Within DFT (r2SCAN), NbMo4Si (No. 38) (+2% uniaxial strain along [001], other dimensions held) (remark: without LO-TO splitting) is found to have a top optical phonon of 304 cm-1.

Within DFT-PBEsol, Rb2Cu2HfS4 (C222) is found to have an elastic Debye temperature of 241.0 K.

HfRu2TiO8 (No. 35) (on the lattice of HfZr2TiO8) was studied in DFT (r2SCAN), where its mean distance to the nearest neighbour equals 1.983 Å and its mean distance from the Ru site to its 6 nearest neighbours equals 2.056 Å.

K4PtP2S8 (No. 2) was studied in DFT-PBEsol, where its shear modulus (Hill average) equals 7.44 GPa, its Young's modulus (Hill average) equals 19.09 GPa, its Poisson's ratio (Hill average) equals 0.282, its longitudinal speed of sound in a polycrystal equals 2.923 km/s and its transverse speed of sound in a polycrystal equals 1.609 km/s.

CsRbLi3Br5 (No. 8) was studied in WC (remark: without LO-TO splitting), where its top optical phonon equals 356 cm-1.

Within PET-OMat-S (machine-learned potential), Nb3Ni (Pm-3n) is found to have a shear modulus (Hill average) of 74.73 GPa, a Young's modulus (Hill average) of 196.2 GPa, an elastic constant C11 of 333.7 GPa, an elastic constant C12 of 95.38 GPa, an elastic constant C44 of 54.18 GPa and a Poisson's ratio (Hill average) of 0.313.

Within r2SCAN+SOC, NbW5Ta2 (No. 139) is found to have a density of states within about 0.2 eV of the Fermi level of 0.460 states/eV per atom.

Within DFT-PBEsol, Ca2CrMoO8 (No. 119) is found to have an energy of formation of -2.52 eV/atom.

Within rVV10, MoCl6 (P-31m) (at 0.5 GPa) is found to have a lowest optical phonon at the zone centre (negative if imaginary) of 74.61 cm⁻¹.

VNi (P21/m) was studied in OFR2, where its volume equals 11.5 Å³/atom.

Within MACE-MPA-0 (machine-learned potential), half-Heusler HfIrAs is found to have an energy of formation of -0.84 eV/atom.

Within DFT (r2SCAN), ZnAl6SnN8 (P-42m) is found to have a mean electron mass of 0.29 m_e.